## a free-standing (101) film of 6 cation layers cut from rutile (P42/mnm) SnO2, with 1 × (O replaced by 2 Cl) on each face per 27 Å² cell
r2SCAN+rVV10 results
remark: not checked against measurements
mean bond length in cation layer 1 (counted from the surface, mean of both faces): 2.142 Å
mean bond length in cation layer 2 (counted from the surface, mean of both faces): 2.064 Å
mean bond length in cation layer 3 (counted from the surface, mean of both faces): 2.061 Å

## gallium mononitride, N-site Ge, net spin moment: 3 μB for charge +2, 2 μB for charge +1, metastable defect configuration for charge +1
HSE06 results
remark: the carrier changes its orbital on the way; such barriers missed their lab check, and real ones can be far lower
Marcus capture barrier (electron capture at charge +2): 1.48 eV
classical capture barrier from the configuration-coordinate curves (hole capture at charge +1): 0.07 eV
Marcus capture barrier (hole capture at charge +1): 0.05 eV

## amorphous Si3N4 surface with 4.3 NH2 nm⁻² and 4.3 NH nm⁻², reaction BuCCH → C6H9* + H* (by C-H scission, opening one of the surface's Si-N bonds; BuCCH = 1-hexyne), in-plane cell area 1.16 nm²
rev-vdW-DF2//r2SCAN+rVV10 results
remark: r2SCAN+rVV10 missed its lab check on barriers; its edge-sharing tetrahedra may be unusually reactive; one patch of a glass that a learned potential made; the slab has a lower form
activation barrier (from the adsorbed state): 1.56 eV
transition-state energy (relative to the separated reactants): 0.85 eV

## amorphous phase of In-Ga-Zn-O with 1:1:4 cation stoichiometry, Ga atom (bonded to 4 O; 3.14 Å from the defect) at an O vacancy (charge 0; the missing O was bonded to 2 Ga and 1 Zn; nearest metals Ga at 1.4 Å, Ga at 1.6 Å, Zn at 1.7 Å, Ga at 3.1 Å and Ga at 3.5 Å)
r2SCAN results
remark: not checked against measurements; a learned potential made the glass; with the core hole its sign may differ
initial-state Ga 1s binding-energy shift (relative to its element's mean in the defect-free film): -0.07 eV
initial-state Ga 1s binding-energy shift (relative to the same atom without the defect): 0.12 eV

## Rh (Fm-3m), B trapped at a vacancy, vacancies in equilibrium, under 1 bar each of B2H6 and H2, if no compound forms
r2SCAN+rVV10 on rescaled r2SCAN geometries results
remark: not checked against measurements
log10 of the solubility in B atoms per host atom (100 °C): -6.6

## a-InGaZnO4 (low density, 5.53 g/cc), Ga atom (bonded to 4 O; 3.33 Å from the defect) at an O vacancy holding one H (charge -1; as H on metal; the missing O was bonded to 1 Ga and 2 Zn; nearest metals Ga at 1.6 Å, Zn at 2.4 Å, Zn at 2.8 Å, Zn at 3.3 Å and Ga at 3.3 Å)
r2SCAN results
remark: such values missed their lab check; a learned potential made the glass; metals trap two of the electrons, and in HSE06 such forms are almost never as stable as charge +1
quadrupole coupling C_Q of ⁷¹Ga: -12.8 MHz
field-gradient asymmetry η: 0.23

## attack of aqueous HF2⁻ on SiGe beneath its native oxide (modeled by the Ge(OSiH3)(SiH3)2-SiH3 cluster) with rupture of the Ge–Si bond, associative attack at 1 molar etchant, with 3 more water molecules included explicitly
PBE0-D3(BJ)/SMD//B3LYP-D4 results
remark: this method missed its lab check
Gibbs energy of the reactant complex relative to the separated reactants (25 °C): 31.6 kJ/mol
Gibbs energy of the first transition state relative to the separated reactants (Ge-F forms and 2 H transfers, 25 °C): 44.1 kJ/mol
Gibbs energy of the intermediate relative to the separated reactants (adduct, 25 °C): 44.2 kJ/mol
Gibbs energy of the second transition state relative to the separated reactants (Ge-F forms, Ge-Si breaks and 2 H transfers, 25 °C): 154.8 kJ/mol
Gibbs energy of the product complex relative to the separated reactants (25 °C): 19.6 kJ/mol

## gas-phase reaction Nb(NtBu)(NEt2)3 + H2 → Nb(NtBu)H(NEt2)2 + HNEt2
PBE0-D3(BJ) results
remark: not checked against measurements
activation enthalpy at 298 K (one step, from separated reactants): 101.4 kJ/mol
activation entropy at 298 K and 1 bar (one step, from separated reactants): -133 J/(mol K)

## amorphous In-Ga-Zn oxide (In:Ga:Zn = 2:1:1), O atom (bonded to 2 In and 1 Ga; 2.77 Å from the defect) at interstitial H (charge -1; as H on metal; nearest metals In at 1.9 Å, In at 2.0 Å, Ga at 3.2 Å, Ga at 3.3 Å and In at 3.3 Å)
LAK on r2SCAN geometries results
remark: such values missed their lab check; a learned potential made the glass; usually not the lowest form at this charge; the sign means little, as η is near 1
quadrupole coupling C_Q of ¹⁷O: -5.22 MHz

## (011) twin boundary in C54 TiSi2 decorated with B interstitials, areal solute density 0.88 atoms/nm², lattice parameters ordered a < b < c
PBEsol + Landauer transport results
remark: the same calculation in r2SCAN missed its lab check on pure metals' clean boundaries; may not be converged
specific resistance added to the clean boundary's: 0.169 fΩ m²
specific resistance: 0.952 fΩ m²
mean electron reflection probability: 36.8 %
Landauer conductance per area: 0.3864 ×10¹⁵ S/m²

## α-cristobalite SiO2(101) slab terminated by 4.9 single Si–OH groups per nm² of surface, etch step (*CH2)(*O)2SiF + HF(g) + HF(g) → (*CH2)(*O)SiF2 + *OH + HF(g) (HF breaking the Si-O back bond, with a second HF as the proton's relay; CH2 in place of one of the site's O neighbours), A_cell = 1.63 nm²
rev-vdW-DF2//r2SCAN+rVV10 results
remark: not checked against measurements; a better way to the gas may need less
desorption energy of the gaseous product: 0.51 eV

## ZrO2:Mg (Pca2₁, 3.12% cation-site substitution, 1.56% of O sites vacant for charge balance), (001) layer strained biaxially by -2%, random alloy modelled by a single Zr31MgO63 SQS, no domain walls, long axis as 1 and polarization direction as 3, fluorite taken as the nonpolar reference
LDA results
remark: not checked against measurements
piezoelectric constant e31: -0.11 C/m²
piezoelectric constant e32: -1.87 C/m²
piezoelectric constant e15: 0.05 C/m²
piezoelectric constant e24: 0.96 C/m²

## interstitial hydrogen near the interface between Si3N4 and Si(001), depth 0.2 Å in Si (interface 2), bonded to 1 N in charge state +1 and to 1 Si in charge state -1
HISS results
remark: one site in one model; includes a wider rearrangement of the stack; its depth differs with its charge; the same calculation in HSE06 missed its lab check
effective correlation energy U (charge 0): -3.50 eV

## the reaction Mo(N(CH3)2)N* + H* → MoN* + HN(CH3)2* on Mo/N-terminated β-Mo2N(001)
rev-vdW-DF2 results
remark: the saddle is only one stage's, and another may be higher; DFT didn't follow the whole path
Mo-N distance in the transition state (breaking bond): 2.37 Å
N-H distance in the transition state (forming bond): 1.34 Å
magnitude of the transition state's imaginary frequency (rigid slab): 1234 cm-1
net Bader charge on the adsorbate in the transition state: -0.58 e
zero-point correction to the forward barrier: 0.02 eV

## a free-standing (112) film of 8 cation layers cut from tetragonal (P42/nmc) Hf0.5Zr0.5O2, indexed on a 3.6 × 3.6 × 5.2 Å cell, Hf and Zr in alternate planes, bare
r2SCAN on r2SCAN+rVV10 geometries results
remark: not checked against measurements
energy of the crystal that it was cut from relative to the bulk monoclinic (P21/c) phase: 114.1 meV per cation

## interfacial Ge dangling bond (O₂Ge back-bonds) at the Ge(001)/GeO2 interface, structural model 2, 1.2 Å from interface 1 on the amorphous GeO2 side
HISS results
remark: one site in one model; a metastable level in HSE06; the same calculation in HSE06 missed its lab check
transition level above valence band of Ge (+1/0): 0.75 eV
transition level above valence band of Ge (0/-1): 0.66 eV

## acid dissociation [WO2(C2O4)(OH)(H2O)]⁻ ⇌ [WO2(C2O4)(OH)2]²⁻ + H⁺ in aqueous solution, ligand, in any protonation state: oxalate
ωB97M-V/SMD//B3LYP-D4 with 12 explicit outer waters results
remark: this method missed its lab check; the method's mean absolute error on like measurements is 1.6 log units; a structure keeps a stray imaginary mode
pKa at 25 °C: 3.0
standard Gibbs energy of reaction at 25 °C: 17.2 kJ/mol

## 4H-SiC (P63mc), Zr on C's site, 4H polytype, quasi-cubic (k) C site, charge +2, Zr relaxed off the site, no free-carrier scattering, averaged over directions
HSE06 (partly with r2SCAN force constants) + T-matrix and Boltzmann transport results
remark: the same calculation in r2SCAN missed its lab check on dopants that give free carriers; the defect's scattering is probably a little low; from a small supercell, whose images affect the defect strongly
lattice thermal conductivity at 300 K (1e17 defects/cm³): 467 W/(m K)
lattice thermal conductivity at 300 K (1e18 defects/cm³): 436 W/(m K)
lattice thermal conductivity at 300 K (1e19 defects/cm³): 295 W/(m K)
lattice thermal conductivity at 300 K (1e20 defects/cm³): 117 W/(m K)

## uncovered W(110) vs. NH2/NH-terminated amorphous Si3N4 (4.3 and 4.3 per nm² respectively), initial uptake of tetrakis(dimethylamido)hafnium after the inhibitor HCOOH (100 Pa; a layer with a one-molecule gap in each cell wherever it stays), precursor supplied at 10 Pa
transition-state theory on r2SCAN+rVV10 (no better than guessing on published processes) results
remark: this method missed its lab check on sticking probabilities; first steps on ideal surfaces, not a film's selectivity; one patch of a glass that a learned potential made; the slab has a lower form; this approach missed its lab check on selectivity; uptake on Si3N4 is rough; uptake on W(110) may be too high
log10 of the uptake rate on W(110) over that on Si3N4 (150 °C): -6.7
log10 of the uptake rate on W(110) over that on Si3N4 (250 °C): -5.6

## gas-phase dissociation MoEtCl → MoEt + Cl
ωB97M-V//ωB97X-D3(BJ) results
remark: not checked against measurements
bond dissociation energy at 0 K: 4.49 eV

## diamond-cubic Ge (Fd-3m) with 3.12% of its atoms replaced by Al (1.4×10²¹ cm⁻³), neutral dopants in a periodic supercell, undoped r2SCAN lattice parameters, without SOC, CBM taken at L
LAK on r2SCAN geometries results
remark: not checked against measurements
Fermi level below the valence band edge (undoped host with as many holes in rigid bands): 0.486 eV
density of states at the Fermi level (undoped host with as many holes in rigid bands): 4.9e+21 per eV per cm³

## layered hexagonal (held flat) GaN with Lu on 8.33% of the cation sites, clamped to the wurtzite phase's (0001) plane at +1% biaxial strain, one quasi-random Ga44Lu4N48 cell
r2SCAN results
remark: the same calculation in HSE06 missed its lab check
computed band gap (counting any defect levels): 2.05 eV

## single gas-phase pair of neutral Mg and Pb atoms, lowest-energy state found, zero impact parameter, as a function of c.m. collision energy
scalar-relativistic LDA results
remark: not checked against measurements
distance of closest approach (at 300 eV): 0.808 Å
distance of closest approach (at 1000 eV): 0.565 Å
distance of closest approach (at 3000 eV): 0.3913 Å

## gas-phase reaction Ru(CH2CHCH2)2(cod) → Ru(CH2CHCH2)(cod) + CH2CHCH2, cod: 1,5-cyclooctadiene
a collision-limit estimate on r2SCAN-D4//PBE0-D3(BJ) with Lindemann falloff results
remark: not checked against measurements
log10 of an upper bound on the rate constant in s⁻¹ (300 °C, in 100 Pa of N2): 1.6

## aluminium nitride, complex of an Al vacancy and N-site O, charge +1, spin 3/2, about Cs symmetry, nucleus: Al with 4 N at 1.87 to 1.88 Å, 1.88 Å from the atom with the most spin, mean of 2 alike, the lower in isotropic coupling's size of 2 such
r2SCAN on HSE06 geometries results
remark: a state with opposed spins is lower; the ground state is unsure
quadrupole coupling eQVzz/h of ²⁷Al: -2.93 MHz
net spin on the atom (in its Voronoi cell): -0.001 electrons

## O at the Σ3 (111)[1-10] symmetric tilt grain boundary (coherent twin) in fcc Al, 1.21 solute atoms per nm²
RPBE results
remark: the same calculation in r2SCAN missed its lab check; the solute's site lies off the boundary plane
segregation energy from its most stable site in bulk Al (negative if bound) (most stable site): -0.01 eV

## borophosphosilicate glass with three B and two P to 14 Si (modelled as Si28B6P4O75), reaction Si-O + HF → Si-F + H-O of one molecule with one Si-O bond, mean over 3 typical bonds
r2SCAN on r2SCAN+rVV10 geometries results
remark: the same calculation in r2SCAN+rVV10 missed its lab check on reaction energies; the glass is a bond-switching model
reaction energy (from the free gas and the empty glass, negative if favourable): 0.08 eV

## Si2H6(a) → SiH3SiH2(a) + H(a) on the Ir(111) surface with a preadsorbed silicon density of 7.8 atoms/nm², slab cell with a surface area of 1.03 nm²
harmonic transition-state theory on RPBE//rev-vdW-DF2 results
remark: the reactant is unbound in this method, so this means little
log10 of the forward rate constant in s⁻¹ (200 °C): 8.7
log10 of the forward rate constant in s⁻¹ (300 °C): 9.2
log10 of the forward rate constant in s⁻¹ (400 °C): 9.6

## gas-phase dissociative ionization e⁻ + Rh(MeCp)(C2H4) → Rh(C2H4) + MeCp⁺ + 2 e⁻
PBE0-D3(BJ)//ωB97X-D3(BJ) results
remark: not checked against measurements; a ground state's spin is unsure
thermochemical threshold energy at 0 K: 11.04 eV

## bare Cu(110) slab, reaction SiMe3(NMe2) → C5H14NSi* + H* (by C-H scission; SiMe3(NMe2) = (dimethylamino)trimethylsilane), in-plane cell area 1.08 nm²
optB88-vdW//r2SCAN+rVV10 results
remark: not checked against measurements
reaction energy (from the separated reactants to the adsorbed products, with the surface annealed): -0.83 eV

## cubic LiIrAl2 (Fm-3m, No. 225)
PBEsol + Boltzmann transport results
remark: the same calculation in r2SCAN missed its lab check
phonon-limited resistivity at 295 K: 9.44 μΩ cm
phonon-limited resistivity at 373 K: 12.3 μΩ cm
phonon-limited resistivity at 673 K: 23.0 μΩ cm

## OH-terminated α-Al2O3(0001) with a bridging-OH coverage of 15.3 per nm², reaction O-SiMe3* + NH3 → O-H* + SiMe3(NH2) (inhibitor's displacement; following O-H* + SiMe3(NMe2) → O-SiMe3* + HNMe2; the grafted Si is bonded to one O of the surface), in-plane supercell area 1.37 nm²
transition-state theory on HSE06-D3(BJ)//r2SCAN+rVV10 results
remark: not checked against measurements
log10 of the rate of crossing the barrier in s⁻¹ (from the gas at 1 Torr, per free site, 100 °C): -23.5
log10 of the rate of crossing the barrier in s⁻¹ (from the gas at 1 Torr, per free site, 200 °C): -18.2
log10 of the rate of crossing the barrier in s⁻¹ (from the gas at 1 Torr, per free site, 300 °C): -14.7
log10 of the rate of crossing the barrier in s⁻¹ (from the gas at 1 Torr, per free site, 400 °C): -12.2
log10 of the rate constant of crossing the barrier in s⁻¹ (from the adsorbed state, 100 °C): -19.1
log10 of the rate constant of crossing the barrier in s⁻¹ (from the adsorbed state, 200 °C): -12.7